Calculated properties

clean monoclinic HfO₂(001) surface, O atom (bonded to C; 3.7 Å above the adsorbate-free surface's top heavy atom) of intact adsorbed Mo(CO)6, coverage 0.95 per nm²; HSE06 ΔSCF on r²SCAN+rVV10 geometries (remark: its lab check passed, but had no case like this; the surface is metastable, as it has a lower form; a bond of the surface opens); binding energy Eb of the oxygen 1s level with respect to the vacuum level of the surface without adsorbates (calibrated to one measured line): 538.96 eV; binding energy offset of the oxygen 1s photoemission peak from the substrate's own peak: 2.92 eV
(0001) face of α-quartz (SiO₂), originally adsorbate-free and capped by Si-O-Si bridges, with 2.8 × 10¹⁴ O atoms/cm² each replaced by 2 F, reaction O(surface) + 2 HF(g) → 2 F(surface) + H2O(g), 1.44 nm² cell; r²SCAN+rVV10 (remark: not checked against measurements); mean ΔE_rxn from zero up to this coverage: -1.66 eV; mean reaction energy between 1.4 nm⁻² and this coverage: -1.54 eV
N-covered Ru(101̄0) at a coverage of 4.4 N atoms/nm², starting from the clean surface, reaction 1/2 N2(g) → N(surface), 0.92 nm² cell; RPBE//r²SCAN+rVV10 (remark: r2SCAN+rVV10 missed its lab check; r2SCAN+rVV10's magnetism here may be an artefact); mean ΔE_rxn from zero up to this coverage: -0.34 eV; mean reaction energy between 2.2 nm⁻² and this coverage: -0.36 eV
theta-Al₂O₃ in No. 12, pair made of a N-on-O substitution and the Al vacancy, charge +3, spin 1/2, on the Al site with 4 O at a mean 1.77 Å and the O site with 3 Al at a mean 1.83 Å, about Cs symmetry, nucleus: O with 4 Al at 1.82 to 2.03 Å, 3.23 Å from the atom with the most spin; HSE06 hybrid DFT; ¹⁷O principal hyperfine coupling constant (smallest in magnitude): -1.29 MHz; oxygen-17 hyperfine interaction tensor eigenvalue with the middle absolute value: -1.39 MHz; ¹⁷O HFC principal value Aii (greatest in magnitude): -4.18 MHz; core spin-polarisation contribution to A_iso(¹⁷O): 0.51 MHz
ordered Hf₀.₅Zr₀.₅O₂ in No. 65, Cr-on-Zr substitution; HSE06 hybrid DFT (remark: less sure for a partly filled d or f shell; a charge may not be stable; the host's gap may be too narrow; this method missed its lab check); charge-state transition level (+/2+) referenced to the VBM: 0.16 eV; charge-state transition level (+/2+) under the CBM: 5.20 eV
bare Re(0001) surface, ordered monolayer of the phosphonic acid C6H7O3P (R-PO(OH)2 → RPO3H* + ½ H2, R = phenyl), 4.36 molecules per nm², 2 per cell; optB88-vdW on rev-vdW-DF2 geometries (remark: not checked against measurements; noisy by about 0.05 eV); bare-surface work function Φ0: 5.26 eV